Calculated properties

## hexagonal CuLiSe (space group P6₃/mmc)
DFT-LDA results
remark: doubtful: it relaxed to a cell whose proportions differ from the given one's by over 8%
isotropic shear modulus μ (Hill approximation): 19.13 GPa
VRH-averaged elastic modulus E: 51.83 GPa
C11: 143.9 GPa
C12: 101.1 GPa
C13: 36.58 GPa
C33: 43.84 GPa

## triclinic C₂₀F₁₈N₄ (space group P1̄)
PET-MAD-S 1.6+D3(BJ) (machine-learned potential) results
isotropic shear modulus μ (Hill approximation): 2.58 GPa
VRH-averaged elastic modulus E: 7.10 GPa
polycrystalline Poisson's ratio ν (Hill average): 0.374

## tetragonal Pd₈Sc (space group I4/mmm)
SevenNet-0 (machine-learned potential) results
isotropic shear modulus μ (Hill approximation): 33.43 GPa
VRH-averaged elastic modulus E: 93.31 GPa
C11: 201.2 GPa
C12: 108.5 GPa
C13: 136.4 GPa
C33: 174.4 GPa

## cubic Rh₃IrMo₁₂ (space group Fm3̄)
SevenNet-0 (machine-learned potential) results
isotropic shear modulus μ (Hill approximation): 71.48 GPa
VRH-averaged elastic modulus E: 197.3 GPa
C11: 447.6 GPa
C12: 188.7 GPa
C44: 46.94 GPa
polycrystalline Poisson's ratio ν (Hill average): 0.380

## orthorhombic W₇Ta (space group Immm)
GFN1-xTB (tight binding) results
isotropic shear modulus μ (Hill approximation): 154.2 GPa
VRH-averaged elastic modulus E: 397.9 GPa
polycrystalline Poisson's ratio ν (Hill average): 0.290
longitudinal wave speed cL in a polycrystal: 5.343 km s⁻¹
polycrystalline transverse sound velocity: 2.904 km s⁻¹
Debye temperature ΘD from the average sound velocity: 377.6 K

## orthorhombic ZnBa₂P₂ (space group Cmc2₁)
PET-OMAD-S (machine-learned potential) results
isotropic shear modulus μ (Hill approximation): 22.55 GPa
VRH-averaged elastic modulus E: 55.96 GPa
polycrystalline Poisson's ratio ν (Hill average): 0.241
longitudinal wave speed cL in a polycrystal: 3.782 km s⁻¹
polycrystalline transverse sound velocity: 2.210 km s⁻¹
Debye temperature ΘD from the average sound velocity: 237.8 K

## cubic CuCo₄Ta (space group F4̄3m)
EAM (force field) results
isotropic shear modulus μ (Hill approximation): 64.55 GPa
VRH-averaged elastic modulus E: 171.8 GPa
C11: 232.0 GPa
C12: 137.5 GPa
C44: 79.52 GPa
polycrystalline Poisson's ratio ν (Hill average): 0.331

## AlTeF (space group P-1)
PET-MAD-S 1.6+D3(BJ) (machine-learned potential) results
isotropic shear modulus μ (Hill approximation): 13.82 GPa
VRH-averaged elastic modulus E: 34.39 GPa
polycrystalline Poisson's ratio ν (Hill average): 0.244

## rhombohedral AsInS₂ (space group R3m)
PET-OMAD-S (machine-learned potential) results
remark: doubtful: it relaxed to a cell whose proportions differ from the given one's by over 8%
isotropic shear modulus μ (Hill approximation): 19.60 GPa
VRH-averaged elastic modulus E: 49.78 GPa
C11: 67.35 GPa
C12: 25.48 GPa
C13: 22.88 GPa
C33: 50.84 GPa

## monoclinic Ga₄Pt₄PdNi₃ (space group Cm)
SevenNet-l3i5 (machine-learned potential) results
isotropic shear modulus μ (Hill approximation): 31.50 GPa
VRH-averaged elastic modulus E: 88.57 GPa
polycrystalline Poisson's ratio ν (Hill average): 0.406
longitudinal wave speed cL in a polycrystal: 3.906 km s⁻¹
polycrystalline transverse sound velocity: 1.554 km s⁻¹
Debye temperature ΘD from the average sound velocity: 216.3 K

## rhombohedral Ni₂Pt₃Co₂ (space group R3m)
EAM (force field) results
isotropic shear modulus μ (Hill approximation): 61.67 GPa
VRH-averaged elastic modulus E: 167.8 GPa
C11: 298.1 GPa
C12: 163.7 GPa
C13: 144.3 GPa
C33: 305.8 GPa

## orthorhombic AlNi₆Ti (space group Pmm2)
PET-OMat-S (machine-learned potential) results
isotropic shear modulus μ (Hill approximation): 65.82 GPa
VRH-averaged elastic modulus E: 176.2 GPa
polycrystalline Poisson's ratio ν (Hill average): 0.339
longitudinal wave speed cL in a polycrystal: 5.928 km s⁻¹
polycrystalline transverse sound velocity: 2.926 km s⁻¹
Debye temperature ΘD from the average sound velocity: 432.9 K